Calculated properties

Compound, Space group, Method, Remark, Electron effective mass [m_e]
cubic Sr3SbBr3, No. 221, SG4, -, 0.37
NaAgHgSiSeTe3, P1, DFT-PBEsol, -, 0.11
monoclinic BiSb3SeTe5, No. 8, r2SCAN+D3(BJ), doubtful: the gap is so narrow that the bands may be inverted, 0.11
monoclinic AlVO4, No. 13, DFT-HSE06, -, 1.83
rhombohedral ordered Cd0.8Zn0.2Te, No. 160, DFT-r2SCAN, -, 0.10
monoclinic RbCs3KF5, No. 8, DFT-PBEsol, -, 0.43
cubic LiCuS, No. 216, DFT-PBEsol, -, 0.20
tetragonal ordered BeSe0.5Te0.5, No. 122, DFT-r2SCAN, doubtful, 0.34
cubic ordered SrS0.75Se0.25, No. 221, WC, -, 0.40
trigonal SnBi4Se7, No. 164, r2SCAN+rVV10, -, 0.17
orthorhombic Zn2InNO2, No. 36, DFT-PBEsol, doubtful: the gap is so narrow that the bands may be inverted, 0.05
trigonal BaCdO2, No. 152, DFT (LDA), -, 0.40
rhombohedral CsRbHCl, No. 160, TPSS, -, 0.53
rhombohedral Sc2In2AlN5, No. 166, LMBJ, -, 0.64
Tl3VSe3S, R3m, DFT-HSE06, doubtful, 1.44
monoclinic K4SnGeSe2Te2, No. 6, DFT (LDA), -, 0.31